Calculated properties

According to r²SCAN+U, PrUO4 in #166 has an electron effective mass of 15.00 electron masses.
According to r²SCAN, Ba3Y2F12 in #127 has an electron effective mass of 1.20 electron masses.
According to r²SCAN+U, NaBa3MoO6 in #15 has an electron effective mass of 1.60 electron masses.
According to r²SCAN, Ba4Ga6O12S in #217 has an electron effective mass of 0.42 electron masses.
According to r²SCAN+rVV10, TlIBr in #139 has an electron effective mass of 0.77 electron masses.
According to r²SCAN, Sr2Hg(BO3)2 in C2/m has an electron effective mass of 0.55 electron masses.
At the r²SCAN+rVV10 level, C5H5F5O2Zn in #2 shows an electron effective mass of 33.00 electron masses.
According to r²SCAN+rVV10, CaPb2SnBr8 in #10 has an electron effective mass of 0.78 electron masses.
At the r²SCAN+rVV10 level, C12H10MnN4O10 in #15 shows an electron effective mass of 10.00 electron masses.
According to r²SCAN, ZrNb(PO4)3 in #161 has an electron effective mass of 3.60 electron masses.
At the r²SCAN+U+rVV10 level, V3TeI4Br3 in #1 shows an electron effective mass of 6.50 electron masses.
At the r²SCAN+rVV10 level, CsRb2YCl6 in #14 shows an electron effective mass of 3.60 electron masses.
At the r²SCAN level, Ba5HfN4F2 in #38 shows an electron effective mass of 0.62 electron masses.
At the r²SCAN+rVV10 level, C6H16N4O6 in #14 shows an electron effective mass of 28.00 electron masses.
At the r²SCAN+rVV10 level, Sr3Ca2Bi4 in #14 shows an electron effective mass of 0.64 electron masses.
According to r²SCAN+rVV10, C14H8Cl2N2O4 in #2 has an electron effective mass of 33.00 electron masses.